First-principles data

formula	symmetry	case	functional	mean density of states in a window of roughly ±0.2 eV centred on EF [states/eV per atom]
V₂WC₃	I4/mmm, #139	on the lattice of Ta2WC3	PBE	0.637